DFT results

Crystal; Space group; System; Functional; Remark; Result
Si2CGe; P3m1, #156; -0.5% biaxial strain in the (0001) plane; LDA; -; density of states within about 0.4 eV of the Fermi energy 0.238 states/eV per atom
WPO5; Pnma, #62; +0.5% biaxial strain in the (001) plane; PBEsol; doubtful; density of states within about 0.4 eV of the Fermi energy 0.367 states/eV per atom
Ti3VO8; Cmmm; +2.4% biaxial strain in the (100) plane; PBEsol; doubtful: the average over energy may be far from the value at the Fermi level itself, and can even change the other way; "density of states within about 0.4 eV of the Fermi energy 0.291 states/eV per atom; electron spin polarization in an energy window around E_F 85.60 %"
SnZnO2; P4mm; at 1 GPa; PBE+D3(BJ); -; density of states within about 0.4 eV of the Fermi energy 0.137 states/eV per atom
ordered ReS1.5Se0.5; P-6m2, #187; -; rev-vdW-DF2; -; density of states within about 0.4 eV of the Fermi energy 0.790 states/eV per atom
BaLaAu10; Pmmm, #47; -; PBE; -; density of states within about 0.4 eV of the Fermi energy 0.412 states/eV per atom
Ni3GeSi2; P21/m, #11; +2% biaxial strain in the (001) plane; LDA; -; density of states within about 0.4 eV of the Fermi energy 0.309 states/eV per atom
Ta6NbC7; Immm, #71; +1% biaxial strain in the (001) plane; r2SCAN; -; "density of states within about 0.4 eV of the Fermi energy 0.313 states/eV per atom; strain energy per atom 4.890 meV per atom; half-trace of the in-plane stress tensor (compression negative) 6.900 GPa"
ordered Hf0.5Zr0.5N; Cm, #8; -; WC; -; density of states within about 0.4 eV of the Fermi energy 0.319 states/eV per atom
Nb2WTiO8; Pm, #6; +1.6% biaxial strain in the (001) plane; LDA; -; density of states within about 0.4 eV of the Fermi energy 0.496 states/eV per atom
NbSiC2; P3m1, #156; -1.5% uniaxial strain along [1-100]; PBEsol; -; "density of states within about 0.4 eV of the Fermi energy 0.409 states/eV per atom; strain energy per atom 2.513 meV per atom; tension-positive uniaxial stress -4.197 GPa"
ordered PtS0.75Se0.75Te0.5; Pm, #6; +3% uniaxial strain along [100]; vdW-DF-C09; doubtful; density of states within about 0.4 eV of the Fermi energy 0.261 states/eV per atom
Ta3SnO6; P63/mcm, #193; -; PBEsol; doubtful; density of states within about 0.4 eV of the Fermi energy 0.226 states/eV per atom
RuIr3Si8; C2/m, #12; on the lattice of RuCo3Si8; PBEsol; -; density of states within about 0.4 eV of the Fermi energy 0.336 states/eV per atom
CoNiSi4; C2/m; -; PBEsol; -; density of states within about 0.4 eV of the Fermi energy 0.183 states/eV per atom
TaSn3Se8; P2/m; -1% biaxial strain in the (010) plane; LDA; -; density of states within about 0.4 eV of the Fermi energy 0.239 states/eV per atom